First-principles data

GaF₃(01-12) with an extra GaF₃ formula unit, added Ga atom (originally bonded to 6 F) carrying 1 I (the surface has 1 F fewer), 2.01 nm² surface cell by r²SCAN+rVV10 => Bader charge of the Ga atom 1.83 e, outward displacement of the Ga atom 0.12 Å, length of the Ga atom's shortest bond to the surface 1.93 Å, number of the Ga atom's remaining bonds to the surface 4